C2/NiSi(111) adsorption system (Ni/Si-terminated, precovered with 13.0 Si atoms nm⁻²), periodic surface cell of 1.16 square nanometres; optB88-vdW//rev-vdW-DF2 (remark: the same calculation in rev-vdW-DF2 missed its lab check on clean surfaces; the surface itself rearranges); formation energy (against CH4(g) and H2(g)): 4.11 eV; change in adsorption energy from the clean surface (positive if weaker): 0.54 eV
cyclo[CH2CH2CH2CHCHCH] adsorbed on Ru/Si-terminated CsCl-type RuSi(110); RPBE//rev-vdW-DF2 (remark: the same calculation in rev-vdW-DF2 missed its lab check); formation energy (against CH4(g) and H2(g)): 6.97 eV
Hf(HBr)(NH)Br<sub>3</sub> adsorbed on the Hf/N termination of HfN(100); r²SCAN+rVV10//rev-vdW-DF2 (remark: the same calculation in rev-vdW-DF2 missed its lab check; the program warned about an electronic state); formation energy (against Hf(s), HBr(g), NH3(g) and H2(g)): -10.59 eV
substitutional C at the Si site near the interface between SiO<sub>2</sub> and the polar faces of 4H-SiC, 0.8 Å into the 4H-SiC from interface 1, the Si face, (0001), of 4H-SiC against SiO2, at a site bonded to 3 C + 1 O, Fermi level at the VBM of 4H-SiC, against graphite and Si; HISS (remark: one site in one model; includes a wider rearrangement of the stack; not checked against measurements); formation energy (charge +2): 3.49 eV
Si<sub>2</sub> adsorbed on the Al-terminated Al<sub>3</sub>Ti(110) surface; RPBE//rev-vdW-DF2 (remark: the same calculation in rev-vdW-DF2 missed its lab check); formation energy (against SiH4(g) and H2(g)): 0.07 eV
cyclo[C(CH3)(SiH)CHCHCHCH] adsorbed on Sc/Si-terminated ScSi(010) (axes c < a < b); rev-vdW-DF2 (remark: this method missed its lab check; the program warned about an electronic state); formation energy (against CH4(g), SiH4(g) and H2(g)): 5.04 eV
H_i point defect near the interface of a-HfO<sub>2</sub> on a-InGaZnO<sub>4</sub>, 0.3 Å deep in amorphous HfO<sub>2</sub> measured from interface 1, site bonded to 1 O for charge +1 and to 1 In + 1 Zn for charge -1, Fermi level at the VBM of amorphous InGaZnO<sub>4</sub>, H<sub>2</sub> molecules as reservoir; HSE06 (remark: one site in one model; its depth differs with its charge; not checked against measurements); formation energy (charge -1): 3.87 eV
O vacancy near the interface of amorphous HfO<sub>2</sub> on monolayer WS<sub>2</sub>, depth 4.2 Å in a-HfO<sub>2</sub> from interface 1, 3-fold Hf-coordinated site, E<sub>F</sub> = E<sub>V</sub>(1L-WS<sub>2</sub>), O<sub>2</sub> molecule as reference; r²SCAN+rVV10 (remark: one site in one model; not checked against measurements); formation energy (charge +1): 4.39 eV; formation energy (charge 0): 6.40 eV
atomic N adsorbed on Rh(211); optB88-vdW//rev-vdW-DF2 (remark: the same calculation in rev-vdW-DF2 missed its lab check); formation energy (against NH3(g) and H2(g)): 0.20 eV
Ru(cyclo[C(CHCH3)CHCHCHCHCH])(chd) adsorbed on Ru(0001), chd: 1,3-cyclohexadiene; RPBE//rev-vdW-DF2 (remark: the same calculation in rev-vdW-DF2 missed its lab check); formation energy (against Ru(s), CH4(g) and H2(g)): 16.37 eV
Mo<sub>2</sub>N(001) slab (β phase, Mo/N termination) with Mo(NH<sub>3</sub>)Cl adsorbed; RPBE//rev-vdW-DF2 (remark: the same calculation in rev-vdW-DF2 missed its lab check); formation energy (against Mo(s), HCl(g), NH3(g) and H2(g)): -0.62 eV
SiI adsorbed on Mo(110) precovered with 16.9 Si per nm², 1.12 nm² cell; optB88-vdW//rev-vdW-DF2 (remark: the same calculation in rev-vdW-DF2 missed its lab check on clean surfaces; the surface itself rearranges); formation energy (against SiH4(g), HI(g) and H2(g)): -1.19 eV; change in adsorption energy from the clean surface (positive if weaker): 1.26 eV
F interstitial in amorphous In-Ga-O (In:Ga = 3:1), fluoride when the charge is -1, with F bonds of 2.02 Å to Ga, 2.22 Å to In and 2.33 Å to a second Ga, Fermi level at the CB minimum, μ_F taken from ½F<sub>2</sub>; HSE06 (remark: a learned potential made the glass; not checked against measurements; one site in one model); formation energy (charge -1): -2.17 eV
fluorine interstitial (F_i) in a-In-Ga-Zn-O with In:Ga:Zn = 5:1:6, fluoride when the charge is -1, F bridging Zn, In and In at 2.20, 2.21 and 2.26 Å respectively, Fermi level at the CB minimum, chemical potential set by ½F<sub>2</sub>; HSE06 (remark: a learned potential made the glass; not checked against measurements; one site in one model; includes a lasting rearrangement of the glass); formation energy (charge -1): -2.83 eV
B2 adsorbed on the Si-terminated CoSi<sub>2</sub>(111) surface; optB88-vdW//rev-vdW-DF2 (remark: the same calculation in rev-vdW-DF2 missed its lab check); formation energy (against BH3(g) and H2(g)): -0.85 eV
IrF adsorbed on Ir(111); r²SCAN+rVV10//rev-vdW-DF2 (remark: the same calculation in rev-vdW-DF2 missed its lab check); formation energy (against Ir(s), HF(g) and H2(g)): 0.65 eV
chlorine substituting for oxygen in amorphous indium gallium zinc oxide (In:Ga:Zn = 2:3:1), O site with bonds to Ga (1.84, 1.85 Å) and In (2.16 Å) before defect formation, ε<sub>F</sub> at the CBM, μ = ½E(Cl<sub>2</sub>) and ½E(O<sub>2</sub>); HSE06 (relaxed in HSE06) (remark: a learned potential made the glass; not checked against measurements; one site in one model; the ion has left its site, so it's more like an interstitial near a neutral vacancy); formation energy (charge -1): 2.94 eV
O vacancy near the amorphous Al<sub>2</sub>O<sub>3</sub>/β-Ga<sub>2</sub>O<sub>3</sub>(-201) interface, 3.1 Å into the β-Ga2O3 from interface 2, at a site bonded to 3 Ga, Fermi level at the VBM of β-Ga2O3, against O2 molecules; r2SCAN (remark: one site in one model; not checked against measurements); formation energy (charge +2): 0.13 eV; formation energy (charge +1): 2.69 eV; formation energy (charge 0): 4.90 eV
single water molecule incorporated molecularly or as two hydroxyl groups in amorphous indium gallium zinc oxide (In:Ga:Zn = 2:1:3), at a site beside a void where it rests at charge 0 as two hydroxyls, with O bonded to Zn at 1.97 Å, Zn at 2.08 Å, In at 2.26 Å, and O bonded to Ga at 1.84 Å, Zn at 2.04 Å, Fermi level at the conduction band minimum, against water vapour; HISS (remark: a learned potential made the glass; not checked against measurements, and a related check on crystals missed; without dispersion; one site in one model); formation energy (charge 0): -0.90 eV
Re (P63/mmc), neutral Re vacancy; optB86b-vdW on r²SCAN geometries (remark: not checked against measurements); formation energy: 3.33 eV
F_O in a-InGaZnO<sub>4</sub>, O site, original bond lengths 1.97 Å (Zn) and 2.06, 2.20, 2.21 Å (In), Fermi energy at the CBM, relative to ½F<sub>2</sub> and ½O<sub>2</sub>; DD-PBE0 (remark: a learned potential made the glass; not checked against measurements; one site in one model); formation energy (charge +1): 0.03 eV
Ti(N(CH3)2)2CpN adsorbed on N/Ti-terminated TiN(100); optB88-vdW//rev-vdW-DF2 (remark: the same calculation in rev-vdW-DF2 missed its lab check); formation energy (against Ti(s), CH4(g), NH3(g) and H2(g)): 5.41 eV
Si monovacancy near the interface between HfO<sub>2</sub> and Si(001), 0.3 Å into the Si from interface 1, the upper (001) face of Si against HfO2, at a site bonded to 2 O + 2 Si, Fermi level at the VBM of Si, against Si; HISS (remark: one site in one model; includes a wider rearrangement of the stack; not converged with the cell's size; not checked against measurements); formation energy (charge -1): 4.71 eV; formation energy (charge -2): 5.91 eV
cyclo[CH(SiI)CHCHCHCH]* on Si-terminated TiSi(210) (b < c < a setting); r²SCAN+rVV10//rev-vdW-DF2 (remark: the same calculation in rev-vdW-DF2 missed its lab check); formation energy (against HI(g), SiH4(g), CH4(g) and H2(g)): 4.29 eV